RPBE gives interstitial O at the coincidence interface of B20 CoSi(001) with Ti(0001) (solute coverage 1 atom per 1.15 nm², 6:15 coincidence cell, 0° rotation, Ti strained 3.4% and -0.5%) (remark: the same calculation in r2SCAN missed its lab check; an idealized interface, with no sites tried inside the Ti; the partner has distorted; the interface was relaxed in a higher electronic state; the conductor would break within itself first) a solute-induced change in the work of separation per solute atom in the Rice-Wang model, solute on the CoSi side after fracture (negative = embrittling) of 1.74 eV.

RPBE predicts that Ti at the (11-23)[1-100] symmetric tilt grain boundary in hcp Ru (one solute atom per 0.83 nm²) (remark: only its sign in r2SCAN was checked against measurements) has a ΔW_sep per solute atom (Rice-Wang), solute at the most stable site of either fracture surface, negative for embrittlement of 0.14 eV.

PBEsol predicts that O at the Σ11 symmetric tilt grain boundary of bcc Mo with boundary plane (113) and tilt axis [1-10] (1 solute atom per 0.99 nm²) (remark: only its sign in r2SCAN was checked against measurements) has a ΔW_sep per solute atom (Rice-Wang), solute at the most stable site of either fracture surface, negative for embrittlement of -1.64 eV.

PBEsol gives P at the Σ9 (221)[1-10] symmetric tilt grain boundary in fcc Cu (one solute atom per 0.77 nm²) (remark: only its sign in r2SCAN was checked against measurements) a ΔW_sep per solute atom (Rice-Wang), solute at the most stable site of either fracture surface, negative for embrittlement of -0.64 eV.

PBEsol predicts that P at the coincidence interface of Ru(0001) with N-terminated TiN(111) (one solute atom per 1.01 nm², matched at 16:13 surface cells, rotated by 13.9°, TiN strained by 0.3% and 0.3%) (remark: the same calculation in r2SCAN missed its lab check; an idealized interface, with no sites tried inside the TiN) has a Rice-Wang strengthening energy per solute atom (positive = strengthening, negative = embrittling), solute remaining on the Ru surface of -1.85 eV.

r²SCAN gives Co substituting for Al at the Σ5 (310)[001] symmetric tilt grain boundary in RuAl with the CsCl structure (1 solute atom per 0.84 nm²) (remark: not checked against measurements; the host has moments that may be an artifact) a ΔW_sep per solute atom (Rice-Wang), as-cleaved solute site, negative for embrittlement of 0.38 eV, a ΔW_sep (solute at its as-cleaved surface site) of 0.07 J m⁻² and an energy to transfer the solute from a substitutional site in bulk RuAl to the free-surface site where cleavage leaves it of 0.14 eV.

RPBE+D4 predicts that interstitial C at the coincidence interface of Pnma NiSi(010) with two sheets of graphene (one solute atom per 1.13 nm², matched at 4:21 surface cells, rotated by 12.6°, graphene strained by 2.4% and 1%) (remark: the same calculation in r2SCAN missed its lab check; an idealized interface, with no sites tried inside the graphene) has a solute-induced change in the work of separation per solute atom in the Rice-Wang model, solute on the NiSi side after fracture (negative = embrittling) of -0.01 eV.

PBEsol predicts that Cl at the coincidence interface of Ir(111) with O-terminated α-quartz SiO2(0001) (one solute atom per 0.83 nm², matched at 13:4 surface cells, rotated by 13.9°, SiO2 strained by -0.4% and -0.4%) (remark: the same calculation in r2SCAN missed its lab check; an idealized interface, with no sites tried inside the SiO2; the partner has distorted; the fracture surfaces are metastable; the bare oxygen-rich face may have a lower form) has a Rice-Wang strengthening energy per solute atom (positive = strengthening, negative = embrittling), solute remaining on the Ir surface of -2.06 eV.

RPBE predicts that the F interstitial at the (211) twin boundary of C11b-type MoSi2 (1 solute atom per 0.85 nm²) (remark: not checked against measurements) has a ΔW_sep per solute atom (Rice-Wang), as-cleaved solute site, negative for embrittlement of -3.66 eV.

RPBE+D4 gives Cl substituting for Co at the coincidence interface of Si-terminated CoSi2(111) with two sheets of graphene (one solute atom per 1.10 nm², matched at 3:7 surface cells, rotated by 10.9°, graphene strained by 0.1% and 0.1%) (remark: the same calculation in r2SCAN missed its lab check; an idealized interface, with no sites tried inside the graphene) a Rice-Wang strengthening energy per solute atom (negative if embrittling) with the solute on the graphene fracture surface of 1.99 eV.

r²SCAN gives Ti_Ni at the Σ3 (112)[1-10] STGB in CsCl-type NiAl (1 solute atom per 0.80 nm²) (remark: not checked against measurements) a ΔW_sep per solute atom (Rice-Wang), solute at the most stable site of either fracture surface, negative for embrittlement of -0.60 eV, a Δ(2γ_int), solute at its most stable site on either fracture surface of -0.12 J m⁻² and a free surface segregation energy E_seg (bulk NiAl substitutional reference, solute in its lowest-energy site on either fracture surface, exothermic negative) of -1.26 eV.

RPBE gives Al at the coincidence interface of Mo(110) with β-Si3N4(0001) (one solute atom per 1.05 nm², matched at 15:2 surface cells, rotated by 19.5°, Si3N4 strained by 3.6% and 1.5%) (remark: the same calculation in r2SCAN missed its lab check; an idealized interface, with no sites tried inside the Si3N4; the fracture surfaces are metastable; includes a transfer of charge that parted faces wouldn't have) a solute-induced change in the work of separation per solute atom in the Rice-Wang model, solute on the Si3N4 side after fracture (negative = embrittling) of -2.10 eV.